Calculated properties

formula  space group  case  method  result
GaAlO3  Pna21  -  DFT-r2SCAN  formation energy from the elements -2.66 eV atom⁻¹
InClF2  C2221  (100) surface  G0W0 from r²SCAN, with the vacuum from r²SCAN  G0W0 ionization potential 11.53 eV; E_vac − E_CBM (G_0W_0) 5.90 eV